DFT results

Q: What does r²SCAN+rVV10 give for the band of the antisymmetric N-C stretch of CH3 bonded to N (mixed with the rock of CH3 bonded to N; one mode per cell) at the reacting site after the step O-Hf(C5H5)(NMe2)2* → O-HfH(C5H5)(NMe2)* + MeN=CH2 (earlier: HfCp(NMe2)3 binds at O-H and loses NMe2 as HNMe2) on SiO2(101) (α-cristobalite, 4.9 single silanols/nm²) (1.6 nm² cell) (remark: such values missed their lab check in r2SCAN+rVV10; the product may have lower forms)?
A: The harmonic wavenumber is 1181 cm-1.